r2SCAN predicts that the (1 0 3) surface plane of LaRh2Si2N [I4/mmm, #139] (half a layer of N termination above Rh) has a workfunction of 4.10 eV.
r²SCAN with HSE06 band edges gives a Tm atom occupying a Li lattice site in Li4SeO5 [C2/c, #15] (8f site at (0.11, 0.17, 0.44), most favorable growth conditions for the defect) (remark: further charges may be stable) a formation energy (charge +2, Fermi level at VBM) of -1.21 eV, a formation energy (charge +1, Fermi level at VBM) of 1.31 eV and a formation energy (charge 0, Fermi level at VBM) of 3.76 eV.
r2SCAN gives a hole trapped by its own lattice distortion in GeIrSe [P2_1, #4] (remark: no self-trapped carrier was found) a self-trapping energy of 0.00 eV.
DD-RSH-CAM gives a Sr antisite on the Cu site in Sr2CuO2Br [R-3m, #166] a donor level (+/0) above Ev of 4.34 eV, a donor level (+/0) below Ec of 1.18 eV, an acceptor level (0/-) above Ev of 4.75 eV and an acceptor level (0/-) below Ec of 0.77 eV.
r2SCAN gives the (101) surface of Rb2HgO2 [I4/mmm] (ending in Rb over O) a Rb surface-atom displacement along the outward normal, referenced to the slab center of -0.12 Å.
HSE06 predicts that an Al atom occupying a Mg lattice site in Ba2Mg(BO3)2 [R-3m, #166] has a transition level (+/-) above Ev of 4.96 eV and a transition level (+/-) below Ec of 1.65 eV.
HSE06 gives C on O's site in bixbyite In2O3 [Ia-3] (remark: the host may rearrange around C_O(+4)) a metastable transition level (5+/4+) above Ev of 1.24 eV and a metastable transition level (5+/4+) below Ec of 1.36 eV.
r²SCAN+rVV10 gives the (10-10) surface plane of ordered ZnTe0.5Se0.5 [P3m1, #156] (ZnSe termination above ZnTe, from the bulk band edges) an electron affinity χ of 4.33 eV.
HSE06 gives a complex of a Hf atom occupying an Y lattice site and an O self-interstitial in cubic yttrium(III) oxide a metastable donor level (+/0) above Ev of 2.31 eV, a metastable donor level (+/0) below Ec of 3.35 eV, a metastable acceptor level (0/-) above Ev of 1.38 eV and a metastable acceptor level (0/-) below Ec of 4.28 eV.
r²SCAN with HSE06 band edges predicts that a N atom occupying an O lattice site in ordered Mg0.25Cd0.75O [P-43m, #215] has an acceptor level (0/-) above Ev of 1.83 eV and an acceptor level (0/-) below Ec of 0.00 eV.
r2SCAN predicts that a disordered solid solution of BxGa1−xP (x = 0.923) [F-43m, #216] has a ΔHf of -0.42 eV atom⁻¹.
HSE06 predicts that a complex of interstitial F and interstitial F in zinc-blende Si0.5Ge0.5 (modeled as an ordered alloy) (remark: F_i–F_i(0) can rearrange into a lower defect; shallow levels aren't counted) has an only stable charge state of 0 e.
r2SCAN predicts that a disordered solid solution of NbxMn1−xB2 (x = 0.5) [P6/mmm, #191] has a mean magnitude of ms(Mn) inside atomic spheres of 3.28 μB.
r2SCAN predicts that the (0 1 0) surface plane of ZnPdPt2O6 [Cmmm, #65] (half a layer of ZnPd termination above 2 O) has an empty surface state depth below EC of 0.85 eV and a mean in-plane tensile surface stress of -1.0 N/m.
r2SCAN gives the (110) surface of defect chalcopyrite ZnGa2Se4 [I-4] (ending in half a plane of GaSe2 over Se, from the bulk band edges) an E_vac − E_VBM of 6.49 eV.
HSE06 gives a F vacancy in ReO3-type scandium trifluoride a donor level (+/0) above Ev of 7.23 eV, a donor level (+/0) below Ec of 1.57 eV, an acceptor level (0/-) above Ev of 8.32 eV and an acceptor level (0/-) below Ec of 0.48 eV.